First-principles data

HSE06 (on a learned potential's structures, which DFT didn't relax again where its forces were small, with any size correction from that potential's own relaxations, and in HSE06's lattice) gives Zn2Ti3O8 (space group No. 212) a 3D migration barrier of interstitial H (HSE06) of 1.107 eV.

r2SCAN+rVV10 predicts that the (101) surface of In5Bi3 (space group No. 140) (remark: perhaps lowered by a distortion) has a surface energy per unit area of 0.47 J/m^2.